Simulation summary

A Ga atom (bonded to 4 O at 1.83 to 1.86 Å) in low-density a-InGaZnO4 model with ρ = 5.24 g·cm⁻³ (defect-free, melt-quenched sample 8) was studied in LAK on r²SCAN geometries (remark: such values missed their lab check; a learned potential made the glass), where its ⁷¹Ga quadrupole coupling constant (C_Q) equals -12.3 MHz.